Simulation summary

We ran HSE06 on r²SCAN geometries on monoclinic β-Ga2O3 (C2/m) with 8.33% of the Ga atoms replaced by Ta (3.2×10²¹ cm⁻³) (ordered array of neutral impurities, 6 nearest-neighbor O, pure host's r2SCAN lattice, local symmetry C_s, spin-orbit coupling neglected) (remark: not checked against measurements; dopant states pin the Fermi level, so the carrier count is an estimate) and found that its computed band centre of the majority-spin Ta d impurity band in the band gap above the VBM is 4.05 eV, its computed bottom of the Ta d level in the majority-spin channel within the bandgap, relative to the valence band maximum is 3.78 eV, its computed maximum energy of the majority-spin Ta d-derived gap states above the VBM is 4.34 eV, its electron filling of the spin-majority Ta d-derived gap level is 100 % and its percentage of the majority-spin Ta d level in the gap residing on Ta is 77 %.